| formula | symmetry | method | result |
|---|---|---|---|
| Na3LaSc2Se6 | C2/m | r²SCAN+rVV10 | magnitude of e²qQ/h at the Sc site 0.430 MHz; highest NQR transition frequency for Sc 0.092 MHz |
| KNaCmTaO$_{5}$ | No. 129 | r²SCAN | magnitude of e²qQ/h at the Na site 1.81 MHz; highest NQR transition frequency for Na 0.906 MHz; Ta-site V$_{zz}$ 24.1 ×10²¹ V/m²; η of the EFG at Ta 0.00; magnitude of e²qQ/h at the Ta site 1849 MHz; highest NQR transition frequency for Ta 396 MHz |